Simulation summary

Within PBE0-D3(BJ), gaseous Ge(C5Me5)2 is found to have a total dipole moment of 0.30 D, a HOMO level of -5.31 eV, a calculated HOMO-LUMO energy gap of 4.99 eV, a zero-point energy (ZPE) of 1160.4 kJ/mol, a S°(298 K) of 725 J/(mol K) and a harmonic frequency of the strongest IR band of 3034 1/cm.